First-principles data

InTi3N2 (P63/mmc), face: (0 0 1) by r2SCAN meta-GGA -> mean surface energy of the equilibrium shape 1.70 J/m², share of the equilibrium shape on its main form of face 40 %, flatness of the equilibrium shape 1, elongation of the equilibrium shape 1.19, sphericity of the equilibrium shape 0.93, formation energy of a 5 nm particle -1.272 eV per atom
Ca<sub>2</sub>BeAsP (C2/m) by r2SCAN+rVV10 -> mean surface energy of the equilibrium shape 0.86 J/m², share of the equilibrium shape on its main form of face 29 %, flatness of the equilibrium shape 1.16, elongation of the equilibrium shape 1.005, sphericity of the equilibrium shape 0.91, formation energy of a 5 nm particle -0.998 eV per atom
Hf<sub>2</sub>V<sub>2</sub>C<sub>3</sub> (R-3m) by r2SCAN meta-GGA -> mean surface energy of the equilibrium shape 1.95 J/m², share of the equilibrium shape on its main form of face 68 %, flatness of the equilibrium shape 1, elongation of the equilibrium shape 1.05, sphericity of the equilibrium shape 0.89, formation energy of a 5 nm particle -0.532 eV per atom
NbV2C (P63/mmc) by r2SCAN meta-GGA -> mean surface energy of the equilibrium shape 2.593 J/m², share of the equilibrium shape on its main form of face 31 %, flatness of the equilibrium shape 1.01, elongation of the equilibrium shape 1, sphericity of the equilibrium shape 0.95, formation energy of a 5 nm particle -0.046 eV per atom
Sr<sub>2</sub>MnTiO<sub>6</sub> (Fm-3m) by r2SCAN+U -> mean surface energy of the equilibrium shape 1.37 J/m², flatness of the equilibrium shape 1, elongation of the equilibrium shape 1, sphericity of the equilibrium shape 0.97, formation energy of a 5 nm particle -2.890 eV per atom
Hf<sub>2</sub>Zn<sub>3</sub>Al<sub>3</sub> (P4mm) by r2SCAN meta-GGA -> mean surface energy of the equilibrium shape 1.82 J/m², share of the equilibrium shape on its main form of face 31 %, flatness of the equilibrium shape 1.052, elongation of the equilibrium shape 1, sphericity of the equilibrium shape 0.96, formation energy of a 5 nm particle -0.161 eV per atom
Sr<sub>2</sub>Cd<sub>6</sub>Sn<sub>3</sub> (P-62m) by DFT (PBEsol) -> mean surface energy of the equilibrium shape 0.613 J/m², share of the equilibrium shape on its main form of face 56 %, flatness of the equilibrium shape 1, elongation of the equilibrium shape 1.12, sphericity of the equilibrium shape 0.94, formation energy of a 5 nm particle -0.188 eV per atom
Ti2Ge (I4/mcm) by r2SCAN+rVV10 -> mean surface energy of the equilibrium shape 2.228 J/m², flatness of the equilibrium shape 1.11, elongation of the equilibrium shape 1, sphericity of the equilibrium shape 0.95, formation energy of a 5 nm particle -0.353 eV per atom
BaMg12 (I4/mmm) by DFT (PBEsol) -> mean surface energy of the equilibrium shape 0.74 J/m², share of the equilibrium shape on its main form of face 20 %, flatness of the equilibrium shape 1.08, elongation of the equilibrium shape 1, sphericity of the equilibrium shape 0.97, formation energy of a 5 nm particle 0.098 eV per atom
ZrPd<sub>6</sub>Au (P4/mmm) by DFT (PBEsol) -> mean surface energy of the equilibrium shape 1.78 J/m², flatness of the equilibrium shape 1, elongation of the equilibrium shape 1.03, sphericity of the equilibrium shape 0.95, formation energy of a 5 nm particle -0.277 eV per atom
Ta4MoC4 (P3m1) by r2SCAN meta-GGA -> mean surface energy of the equilibrium shape 1.86 J/m², share of the equilibrium shape on its main form of face 97 %, flatness of the equilibrium shape 1, elongation of the equilibrium shape 1.06, sphericity of the equilibrium shape 0.82, formation energy of a 5 nm particle -0.387 eV per atom
Cu3Au-type La<sub>3</sub>In by DFT (PBEsol) -> mean surface energy of the equilibrium shape 0.893 J/m², share of the equilibrium shape on its main form of face 66 %, flatness of the equilibrium shape 1, elongation of the equilibrium shape 1, sphericity of the equilibrium shape 0.93, formation energy of a 5 nm particle -0.104 eV per atom